DFT (r2SCAN) run on monoclinic Rb3Sc3Po2Se4 in No. 12 finished: net spin moment = 0.0 μ_B/atom
DFT (r2SCAN) run on trigonal Th5Be4Ga2Ge2Si3 in No. 156 finished: net spin moment = 0.0 μ_B/atom
r2SCAN+rVV10 run on monoclinic OsSiS in No. 14 finished: net spin moment = 0.0 μ_B/atom
DFT (r2SCAN) run on triclinic Mg2Cd15Si6B2O32 in No. 2 finished: net spin moment = 0.0 μ_B/atom
DFT-PBEsol run on cubic pyrochlore Y2Ge2O7 finished: net spin moment = 0.0 μ_B/atom
DFT (r2SCAN) run on monoclinic WFe3B4 in No. 6 finished: net spin moment = 0.9 μ_B/atom
rev-vdW-DF2 run on rhombohedral Sn2Sb in No. 166 finished: net spin moment = 0.0 μ_B/atom
DFT (r2SCAN) run on orthorhombic LaRh2Si in No. 63 finished: net spin moment = 0.0 μ_B/atom
r2SCANh run on triclinic La7SnTa7MoO32 in No. 1 finished: net spin moment = 0.0 μ_B/atom
DFT (r2SCAN) run on orthorhombic Ni5GeSb in No. 63 (remark: the magnetic order is undecided) finished: net spin moment = 0.1 μ_B/atom
r2SCAN+rVV10 run on orthorhombic Ba24Th7TiS56 in No. 38 finished: net spin moment = 0.0 μ_B/atom
DFT-PBEsol run on cubic ScAl in No. 221 finished: net spin moment = 0.0 μ_B/atom
r2SCAN+rVV10 run on cubic Sc3CSb in No. 221 finished: net spin moment = 0.0 μ_B/atom
HSE06+D3 run on rhombohedral MoSe2 in No. 160 finished: net spin moment = 0.0 μ_B/atom
DFT (r2SCAN) run on tetragonal LaCo9Si4 in No. 140 finished: net spin moment = 0.7 μ_B/atom
r2SCAN+rVV10 run on orthorhombic Li2HgSn2F12 in No. 35 finished: net spin moment = 0.0 μ_B/atom